First-principles data

According to PBE, NiPd5Te6 (space group P-3m1) has a volume of 21.4 Å³ per atom. According to PBEsol, 4H-CSi (-2% [0001] uniaxial strain) has an energy relative to the unstrained cell of 7.191 meV/atom and a uniaxial stress, positive in tension of -11.05 GPa. At the PET-OMat-S (machine-learned potential) level, GaInN2 (space group Cm) (+3% [100] uniaxial strain) shows an energy relative to the unstrained cell of 7.374 meV/atom and a uniaxial stress, positive in tension of 5.672 GPa. At the HSE06@PBE level, Al2AsP (space group Pmn21) shows a theoretical band gap of 2.02 eV. At the PBE level, CPbSiSn (space group P3m1) (with the lattice vectors of GeSiCSn) shows a mean distance to the nearest neighbour of 2.098 Å and a mean distance from the Pb site to its 4 nearest neighbours of 2.542 Å. Experiment gives SnO (P4/nmm) a formation enthalpy of -280.3 kJ/mol (298 K). According to SevenNet-0 (machine-learned potential), SnO (space group F-43m) (remark: doubtful: it includes the strain energy of another functional's geometry) has an energy of formation of -0.88 eV per atom. According to HSE06@PBE, Cl6CsRbZr (space group F-43m) (uniaxial ε_[110] = +1.6%, ε⊥ = 0) has a theoretical band gap of 5.36 eV. At the HSE06@PBE level, CdS2Te2Zn3 (space group P-4m2) ((001) in-plane biaxial strain of -1.6%) shows a theoretical smallest direct gap of 1.517 eV. In the lab, Pt (Fm-3m) shows a bulk modulus of 276 GPa (fcc). At the SCAN level, Pt shows a bulk modulus of 296 GPa. At the PET-OMAD-S+D3(BJ) (machine-learned potential) level, monoclinic Ag2CO3 ((100) in-plane biaxial strain of +4.5%) shows an energy relative to the unstrained cell of 20.35 meV/atom and a mean in-plane stress, positive in tension of 5.821 GPa. At the LDA level, O2SnZn (space group P4mm) (2 GPa) shows a theoretical smallest direct gap of 1.530 eV. At the PBE level, Ta3MoVC5 (space group R3m) shows a volume of 10.6 Å³ per atom. According to PET-OMAD-S+D3(BJ) (machine-learned potential), AsK3 (space group P63/mmc) has a shear modulus (Hill average) of 8.67 GPa, a Young's modulus (Hill average) of 21.98 GPa, an elastic constant C11 of 30.73 GPa, an elastic constant C12 of 13.20 GPa, an elastic constant C13 of 4.26 GPa and an elastic constant C33 of 37.17 GPa. According to WC, CoFeMnNi5 (space group Pmm2) (remark: doubtful: it includes the strain energy of another functional's geometry) has an energy of formation of -0.07 eV per atom. According to PBE+D3, Al2NP (space group R3m) has a volume of 15.2 Å³ per atom. According to PBE, CsAuAgCl3 (space group Ama2) (remark: doubtful) has a hole mass (harmonic mean over directions) of 3.330 m_e. According to PET-OMat-S (machine-learned potential), a 2D sheet of Se3TeTiW (isotropic in-plane strain of +0.75%) has an energy relative to the unstrained cell of 1.113 meV/atom and a mean in-plane stress, positive in tension of 0.692 N/m. At the HSE06 level, BeP2SSc2 (space group P-6m2) shows a theoretical band gap of 1.17 eV. At the PBEsol level, Al2LuO6Sc (space group I-42m) (remark: without LO-TO splitting) shows a top optical phonon of 838 cm⁻¹. According to MACE-MPA-0 (machine-learned potential), Cu4Ni (space group R-3m) has a shear modulus (Hill average) of 55.01 GPa, a Young's modulus (Hill average) of 146.2 GPa, an elastic constant C11 of 243.6 GPa, an elastic constant C12 of 105.0 GPa, an elastic constant C13 of 81.40 GPa and an elastic constant C33 of 259.7 GPa. According to PET-OMat-S (machine-learned potential), GeSnTa6 (space group Pm-3) ((001) in-plane biaxial strain of +1%) has a volume of 18.3 Å³ per atom. According to PBE, a 2D sheet of MoSeTe (isotropic in-plane strain of +1.2%) has an energy relative to the unstrained cell of 3.143 meV/atom and a mean in-plane stress, positive in tension of 1.333 N/m. At the PET-OMat-S (machine-learned potential) level, C2SiW (space group P3m1) shows a lowest optical phonon at the zone centre (negative if imaginary) of 43.84 cm⁻¹. At the r²SCAN level, Co3Mo (space group P-6m2) (with the lattice vectors of MoRu3) shows a net moment of 1.33 μB per atom.